Formula	System	Method	Remark	1σ spread of the Ga 2p core-level binding-energy shift over 57 sites where that atom is Ga [eV]
amorphous Ga-Zn oxide (Ga:Zn = 5:1)	metal with a share of the trapped electrons at interstitial H (charge -1; with two electrons trapped on metals)	r²SCAN ΔSCF	not checked against measurements; a learned potential made the glass; some sites may ionize in a larger cell; some sites aren't minima in HSE06; most sites include a lasting rearrangement of the glass	0.29